Simulation summary

SrBiAlTiO6 (R3) was studied in HSE, where its calculated Eg equals 4.50 eV.
cubic V3Ru intermetallic (Fm-3m, #225) was studied in r²SCAN, where its formation enthalpy equals -0.33 eV per atom.
tetragonal manganese uranium nitride MnU4N8 (P4/mmm, #123) was studied in r²SCAN, where its highest magnetic moment on any atom equals 2.41 Bohr magnetons, its saturation magnetization equals 0.00 T and its energy change from FM to the most stable non-FM ordering equals -91 meV per magnetic atom.
monoclinic Sn3O4F4 (P2/c, #13) was studied in r2SCAN+rVV10, where its shear modulus μ equals 16 GPa and its modulus of elasticity equals 43 GPa.
tetragonal ordered Ge0.1Si0.9 (I-4, #82) was studied in r²SCAN, where its formation enthalpy equals 0.00 eV per atom.
the (001) tetragonal ordered Mg0.5Cd0.5Se0.375S0.625 surface (P-4m2, #115) was studied in r²SCAN (remark: may be polar), where its surface energy γ equals 1.61 J/m2.
orthorhombic bismuth indium fluoride BiInF6 (Pmc2_1, #26) was studied in r2SCAN+rVV10, where its volume equals 12.4 Å³ per atom.
the (110) zinc-blende BP surface was studied in r2SCAN+rVV10, where its ionization potential (semilocal DFT) equals 5.70 eV and its electron affinity χ from a semilocal functional equals 4.33 eV.
tetragonal ZnZr(PO4)2 (I-4m2, #119) was studied in HSE, where its calculated Eg^dir equals 6.54 eV.
the (001) monoclinic copper scandium titanium oxide CuScTi10O22 surface (C2/m, #12) was studied in r2SCAN+U, where its E_ads(H2O) on a metal or metalloid ion equals -0.58 eV, its E_ads(CO) on a metal or metalloid ion equals -1.41 eV and its CO adsorption energy minus H2O adsorption energy on a metal/metalloid cation equals -0.83 eV.
monoclinic aluminum telluride Al2Te3 (Cc, #9) was studied in r²SCAN, where its K0 equals 25 GPa.
Within r²SCAN, tetragonal sodium aluminum selenide Na3Al5Se8 (P422, #89) is found to have a formation enthalpy of -1.02 eV per atom.
orthorhombic barium calcium germanide Ba3Ca2Ge3 (Cmcm, #63) was studied in r²SCAN, where its magnetization M equals 0.00 μB/atom.
Within r²SCAN, HfZrOsAu2 (I4mm) is found to have a density of 15.76 g/cc, an energy relative to the most stable decomposition products of 124 meV/atom, a cohesive energy of 5.96 eV per atom and a DOS(EF) of 0.50 per eV per atom.
orthorhombic cesium gold fluoride Cs2AuF (Pnma, #62) was studied in r²SCAN, where its r2SCAN-calculated ε_inf equals 3.38.
Within GGA-PBEsol, orthorhombic calcium lanthanum aluminum silicide Ca2La2AlSi3 (Imm2, #44) is found to have a volume of 24.8 Å³ per atom.